DFT results

Q: What does r2SCAN+rVV10 give for KBiCdBr6 (space group P-31c)?
A: The average volume per atom is 34.9 Å^3/atom.

Task: estimate the r2SCAN result for Sr3Pt3Ga (space group C2/m).
Answer: Fermi-level density of states 0.37 per eV per atom

Q: What does r2SCAN+rVV10 give for TiTaSe4 (space group P2/m)?
A: The Im ε_inter at ħω = 3 eV is 4.7 and the Im ε_inter at ħω = 5 eV is 8.8.

Q: What does r2SCAN give for KTaB2O6 (space group Pmn21)?
A: The mass density is 4.16 g/cm³.

Q: What does r2SCAN+rVV10 give for ramanite-(Cs) (CsB5O6(OH)4·2H2O)?
A: The number of 5p electrons per cesium atom in filled states is 6.0, the normalized first moment of the occupied Cs 5p projected density of states about the VBM is -4.88 eV, the number of 1s electrons per hydrogen atom in filled states is 0.4, the normalized first moment of the occupied H 1s projected density of states about the VBM is -6.09 eV, the number of 2p electrons per boron atom in filled states is 1.1 and the normalized first moment of the occupied B 2p projected density of states about the VBM is -4.50 eV.

Task: estimate the r2SCAN result for Sc6Sb3AsSe2 (space group C2/m).
Answer: Im ε_inter at ħω = 0.5 eV 2.4, Im ε_inter at ħω = 0.75 eV 5.1, Im ε_inter at ħω = 1 eV 7.5, Im ε_inter at ħω = 1.25 eV 8.8, Im ε_inter at ħω = 1.5 eV 10 and Im ε_inter at ħω = 2 eV 9.6

Task: estimate the r2SCAN result for Sr2IrGe (space group Amm2).
Answer: average volume per atom 28.1 Å^3/atom

Task: estimate the r2SCAN+rVV10 result for Hg2GeI6 (space group C2/m).
Answer: ⟨q_Bader⟩(Hg) 0.44 e, ⟨q_Bader⟩(Ge) 0.76 e and ⟨q_Bader⟩(I) -0.28 e

Task: estimate the r2SCAN result for RbTl4F12 (space group Im-3m).
Answer: position of the reflectivity dip 560 nm and reflectance at the local minimum of the reflection spectrum 0.0 %

Q: What does r2SCAN give for W3B (space group Cmcm)?
A: The ⟨q_Bader⟩(W) is 0.38 e and the ⟨q_Bader⟩(B) is -1.13 e.

Q: What does r2SCAN give for BaF3 (space group R-3m)?
A: The Bader volume averaged over Ba sites is 22.0 Å3 and the Bader volume averaged over F sites is 12.8 Å3.

Task: estimate the r2SCAN result for NdCu4Al8 (space group I4/mmm).
Answer: volume-specific absorption cross-section σ_abs/V of a small sphere in H₂O (400–700 nm) 9.1 μm²/μm³ and volume-specific absorption cross-section σ_abs/V of a small sphere in H₂O (700–1350 nm) 3.6 μm²/μm³

Q: What does r2SCAN+U+rVV10 give for CsTlWCl6 (space group P312)?
A: The E_f is -1.34 eV/atom.

Task: estimate the r2SCAN+rVV10 result for Cu6MnTaTe8 (space group P-4m2).
Answer: average volume per atom 25.3 Å^3/atom

Task: estimate the r2SCAN+rVV10 result for NbBr5 (space group P-1).
Answer: electron density-of-states effective mass 6.2 mₑ, effective density of states in the conduction band at 300 K 3.8e+20 per cm³, energy separation between the two lowest conduction bands 0.04 eV, hole effective mass 3.1 mₑ, hole density-of-states effective mass 4.6 mₑ and valence band effective density of states Nv at 300 K 2.5e+20 per cm³

Task: estimate the r2SCAN+rVV10 result for NaHgScBr6 (space group P-31c).
Answer: number of 5d electrons per mercury atom in filled states 10, normalized first moment of the occupied Hg 5d projected density of states about the VBM -5.41 eV, number of 3d electrons per scandium atom in filled states 1.5, number of 4p electrons per bromine atom in filled states 5.5 and normalized first moment of the occupied Br 4p projected density of states about the VBM -1.48 eV

Task: estimate the r2SCAN+rVV10 result for CsAgPaTe4 (space group P21/m).
Answer: number of 5p electrons per cesium atom in filled states 6.0, EF-referenced center of mass of the occupied Cs 5p partial DOS -9.22 eV, number of 4d electrons per silver atom in filled states 9.8, EF-referenced center of mass of the occupied Ag 4d partial DOS -4.96 eV, number of 6d electrons per protactinium atom in filled states 2.9 and number of 5f electrons per protactinium atom in filled states 1.8

Q: What does r2SCAN+rVV10 give for SrPaCl6 (space group R-3)?
A: The Pugh ratio (K/G) is 2.20, the longitudinal speed of sound is 2.85 km/s, the transverse sound velocity is 1.51 km/s, the average sound velocity is 1.69 km/s, the Debye temperature (ΘD) is 161 K and the lower limit of lattice thermal conductivity is 0.33 W/(m K).

Task: estimate the r2SCAN result for CoRuGa2 (space group P4/mmm).
Answer: ⟨q_Bader⟩(Co) -0.25 e, ⟨q_Bader⟩(Ru) -0.63 e and ⟨q_Bader⟩(Ga) 0.44 e

Task: estimate the r2SCAN+U result for AgNi2AuO4 (space group P-6m2).
Answer: Im ε_inter at ħω = 0.5 eV 34, Im ε_inter at ħω = 0.75 eV 7.4, Im ε_inter at ħω = 1 eV 3.2, Im ε_inter at ħω = 1.25 eV 5.3, Im ε_inter at ħω = 1.5 eV 3.5 and Im ε_inter at ħω = 2 eV 4.6

Task: estimate the r2SCAN+rVV10 result for Fr2CuO2 (space group I4/mmm).
Answer: number of 3d electrons per copper atom in filled states 9.3, EF-referenced center of mass of the occupied Cu 3d partial DOS -2.91 eV, number of 2p electrons per oxygen atom in filled states 5.2 and EF-referenced center of mass of the occupied O 2p partial DOS -2.52 eV

Task: estimate the r2SCAN result for NbPd7 (space group I4/mmm).
Answer: E_f -0.29 eV/atom

Task: estimate the r2SCAN result for KNb4O6 (space group P4/mmm).
Answer: bulk modulus B 197 GPa

Task: estimate the r2SCAN result for Zr2CoGa2 (space group C2/m).
Answer: Fermi-level density of states 0.60 per eV per atom